Simulation summary

r²SCAN run on LuTaPtZn [P4mm, No. 99] finished: electronic density of states near the Fermi level (within about 0.2 eV) = 0.634 states/eV per atom, average electron speed at the Fermi level = 4.024 10⁵ m/s
vdW-DF2 run on Pb₃SnHf₂O₉ [P4/mmm, No. 123] (remark: doubtful) finished: electron band mass = 0.31 m0
LDA run on MgZnO₂ [R3̄m, No. 166], uniaxial strain ε = +3% along [112̄0] finished: energy difference ΔE with respect to the unstrained lattice = 6.362 meV per atom, uniaxial stress (tension positive) = 7.227 GPa
TPSS run on Ag₃AsS₃ [R3c, No. 161], -2.4% biaxial strain parallel to (0001) (remark: doubtful) finished: electron band mass = 0.47 m0